{"formula": "Hf_Mo–H_ad defect pair in a free-standing trigonal-prismatic (2H) MoTe2 monolayer", "xc": "HSE06 hybrid DFT", "remark": "the same atoms are lower as another defect; such sites, shapes and spins missed their lab check", "nearest-neighbor Hf–H distance in charge state +1 [Å]": 1.98, "Bader charge on Hf (q = +1) [e]": 1.67, "nearest-neighbor H–Te distance in charge state +1 [Å]": 1.88, "Bader charge on H (q = +1) [e]": -0.26, "μ_spin, net, at charge 0 [μB]": 1, "nearest-neighbor Hf–H distance in charge state 0 [Å]": 1.98}
{"formula": "surface step H2O* + I* ⟶ HI* + OH* on Mo5Si3(110) terminated by Si", "xc": "rev-vdW-DF2", "remark": "this method missed its lab check", "transition-state energy relative to the separately adsorbed reactants [eV]": 1.09}